Σ9(114) grain boundary in Co (structure 2) with C at interstitial sites 1 and 3; DFT (r2SCAN); segregation energy per defect -0.8 eV; boundary energy 0.19 J/m²; excess volume 0.328 Å; specific resistance 0.926 fΩ m²
second variant of the (21-30) grain boundary in ruthenium with the atom at its most crowded site removed; DFT (r2SCAN); segregation energy per defect -0.933 eV; boundary energy 2.905 J/m²; excess volume 0.587 Å; specific resistance 1.360 fΩ m²
a Σ9(221) grain boundary in Rh with B in hole 1 and O in hole 2 and S in hole 3; DFT (r2SCAN); segregation energy per defect -1.05 eV; boundary energy -1.16 J/m²; excess volume 1.39 Å; specific resistance 0.849 fΩ m²
Σ = 5 (310) coincidence-site-lattice boundary in Mo with O occupying interstitial void 1 in a 2-fold cell; PET-MAD (a learned potential, grain ang: 20, relaxed ang: 14); segregation energy per defect -1.97 eV; boundary energy 0.62 J/m²; excess volume 0.303 Å
Mo Σ9(114) GB with O and C interstitials at sites 1 and 3, respectively; DFT (r2SCAN); segregation energy per defect -1.96 eV; boundary energy -0.87 J/m²; excess volume 0.730 Å; specific resistance 1.163 fΩ m²
Ir Σ27(115) with B_i at site 1, S_Ir at the loose GB site and Si_Ir at the tight GB site; PET-MAD (a learned potential); segregation energy per defect -1.35 eV; boundary energy -0.2 J/m²; excess volume 1.23 Å
W Σ9(114) GB with interstitial N at site 1; DFT (r2SCAN); segregation energy per defect -2.32 eV; boundary energy 0.87 J/m²; excess volume 0.403 Å
second variant of the Σ13(320) molybdenum grain boundary with one carbon atom occupying interstitial position 1 and another occupying interstitial position 2; HSE06 (our DFT code, on a learned potential's structure, mesh ang: 32); segregation energy per defect -2.70 eV
Ir Σ5(310) GB with B and C interstitials at sites 1 and 2, respectively; DFT (r2SCAN); segregation energy per defect -1.73 eV; boundary energy -0.67 J/m²; excess volume 0.704 Å; specific resistance 0.826 fΩ m²
Σ13(510) Cu grain boundary with C at interstitial site 2; r2SCAN (VASP, on a learned potential's structure, cutoff ev: 450, mesh ang: 32); segregation energy per defect -0.75 eV
Σ11(332) grain boundary in Rh (second structure) with S at interstitial site 1 in a 2-fold supercell; DFT (r2SCAN); segregation energy per defect -2.61 eV; boundary energy 0.82 J/m²; excess volume 0.381 Å; specific resistance 0.358 fΩ m²
(11-23) grain boundary in ruthenium doped substitutionally with sulfur at the site of small local atomic volume; DFT (r2SCAN); segregation energy per defect -2.57 eV; boundary energy 0.38 J/m²; excess volume 0.661 Å; specific resistance 0.97 fΩ m²
a (11-22) grain boundary in Ru with O in hole 1; r2SCAN (our DFT code, on a learned potential's structure, mesh ang: 32); segregation energy per defect -0.23 eV; boundary energy 0.64 J/m²
a Σ5(210) grain boundary in Ir with Si in hole 1; r2SCAN (our DFT code, on a learned potential's structure, grain ang: 15, mesh ang: 48, relaxed ang: 10); segregation energy per defect -1.54 eV
Σ5(310) symmetric tilt grain boundary in Mo with S on the large-volume substitutional site; r2SCAN (VASP, on a learned potential's structure, coarse mesh); segregation energy per defect -2.46 eV
Ir Σ9(221) GB with interstitial P at site 1; DFT (r2SCAN); segregation energy per defect -1.88 eV; boundary energy -0.0800 J/m²; excess volume 0.664 Å
a Σ5(210) grain boundary in Cu with S for its tight atom, in a 2-fold cell; r2SCAN (VASP, on a learned potential's structure, coarse mesh); segregation energy per defect -1.05 eV; boundary energy 0.42 J/m²
Σ5(210) grain boundary in iridium with sulfur segregated to interstitial site 1; r2SCAN (our DFT code, on a learned potential's structure, mesh ang: 32, spin orbit: True); segregation energy per defect -1.66 eV; boundary energy 0.0400 J/m²
a Σ5(310) grain boundary in Rh with B in hole 1; r2SCAN (our DFT code, on a learned potential's structure, coarse mesh); segregation energy per defect -1.09 eV; boundary energy 0.71 J/m²
Ru (20-23) grain boundary with C at interstitial site 3; r2SCAN (our DFT code, on a learned potential's structure, mesh ang: 32); segregation energy per defect -0.65 eV
H-doped W Σ3(112) grain boundary (interstitial site 1); DFT (r2SCAN); segregation energy per defect -0.61 eV; boundary energy 0.0500 J/m²; excess volume 0.185 Å
Σ5(310) grain boundary in copper with oxygen atoms occupying interstices 1, 2 and 3; DFT (r2SCAN); segregation energy per defect -1.21 eV; boundary energy -1.92 J/m²; excess volume 1.48 Å
C-doped W Σ3(111) grain boundary (interstitial site 1); r2SCAN (our DFT code, on a learned potential's structure, mesh ang: 24); segregation energy per defect -2.66 eV; boundary energy 0.23 J/m²
Ir Σ11(113) grain boundary with Si at interstitial site 1 and H substituted at the tight site; PET-MAD (a learned potential); segregation energy per defect -0.4 eV; boundary energy -0.59 J/m²; excess volume 1.19 Å
Σ9(221) grain boundary in Ir with substitutional Cl at the tight site; DFT (r2SCAN); segregation energy per defect -2.00 eV; boundary energy -0.18 J/m²; excess volume 1.15 Å
Σ13(134) boundary in iridium with carbon occupying interstice 3 and with fluorine and nitrogen replacing the host atoms at the loose and tight sites respectively; r2SCAN (our DFT code, on a learned potential's structure, coarse mesh, relaxed ang: 6.5); segregation energy per defect -0.74 eV; boundary energy 0.93 J/m²
Σ27(115) Co GB with B_Co at the small-volume site; r2SCAN (VASP, grain ang: 13.5, mesh ang: 32, relaxed ang: 9); segregation energy per defect -1.55 eV
Σ9(221) copper grain boundary with carbon in interstice 1, oxygen substituted at the spacious site and sulfur substituted at the tight site; r2SCAN (VASP, on a learned potential's structure, cutoff ev: 450, mesh ang: 32); segregation energy per defect -0.69 eV; boundary energy -0.85 J/m²
Σ11(332) GB in Cu with interstitial C (site 1) and substitutional O (open site); r2SCAN (our DFT code, on a learned potential's structure, cutoff ev: 700, mesh ang: 32); segregation energy per defect -0.95 eV
Σ11(332) grain boundary in Cu with S in hole 1 and C in hole 3 and its roomy atom taken out and S for its tight atom; DFT (r2SCAN); segregation energy per defect -0.462 eV; boundary energy 0.428 J/m²; excess volume 1.47 Å; specific resistance 1.115 fΩ m²
a Σ11(113) grain boundary in Ir with O in hole 1; r2SCAN (our DFT code, on a learned potential's structure, grain ang: 15, mesh ang: 24, relaxed ang: 10); segregation energy per defect -1.68 eV; boundary energy -1.56 J/m²
Σ17(530) CSL boundary in Mo (second configuration) missing one host atom each at the expanded and compressed sites; PET-MAD (a learned potential); segregation energy per defect -2.80 eV; boundary energy 1.785 J/m²; excess volume 0.168 Å